Computed values

ordered Hg0.5Cd0.5Se0.5Te0.5 (Fmm2)
functional: PBE0-1/3
remark: doubtful: it includes the strain energy of another functional's geometry
E − E(P-4m2 ordering): -0.870 meV per atom

ordered Cs0.5K1.5S (I-42d)
functional: vdW-DF-C09
remark: doubtful: it includes the strain energy of another functional's geometry
E − E(P-4m2 ordering): -3.508 meV per atom